First-principles data

compound; theory; remark; result
AgGaTe2 (103)/AgInSe2 (103) stack, fit 3; r2SCAN+rVV10; not checked against measurements; "valence band offset of AgGaTe2 with respect to AgInSe2 0.46 eV; conduction band offset of AgGaTe2 with respect to AgInSe2 0.74 eV"
CuInO2 (11-20)/Bi2MgO6 (110) stack; r2SCAN+rVV10 with HSE06 band edges; -; "valence band offset of CuInO2 with respect to Bi2MgO6 0.77 eV; conduction band offset of CuInO2 with respect to Bi2MgO6 1.39 eV"
P-3m1 CaO2H2(0001) on Fm-3m CaTe(100); r2SCAN+rVV10 with HSE06 band edges; -; "valence band offset of CaO2H2 with respect to CaTe -3.07 eV; conduction band offset of CaO2H2 with respect to CaTe 1.05 eV"
I-42d CuGaSe2(110) on F-43m AlAs(110); r2SCAN+rVV10 with HSE06 band edges; -; valence band offset of CuGaSe2 with respect to AlAs 0.20 eV
RbHoS2 (10-14)/CaB2O4 (001) stack; r2SCAN+rVV10 with HSE06 band edges; 4f levels left out; "valence band offset of RbHoS2 with respect to CaB2O4 2.55 eV; conduction band offset of RbHoS2 with respect to CaB2O4 -1.52 eV"
Cmcm InPO4(011) on Cmc21 K2S3(010); r2SCAN+rVV10 with HSE06 band edges; -; "valence band offset of InPO4 with respect to K2S3 -2.22 eV; conduction band offset of InPO4 with respect to K2S3 -0.06 eV"
Ag2BaGeS4 (100)/trigonal La2O3 (0001) stack; r2SCAN+rVV10 with HSE06 band edges; -; "valence band offset of Ag2BaGeS4 with respect to La2O3 1.76 eV; conduction band offset of Ag2BaGeS4 with respect to La2O3 -1.88 eV"
MnS (100)/Rb2ZnCl4 (001) stack; r2SCAN+rVV10 with HSE06 band edges; -; "valence band offset of MnS with respect to Rb2ZnCl4 2.88 eV; conduction band offset of MnS with respect to Rb2ZnCl4 -0.27 eV"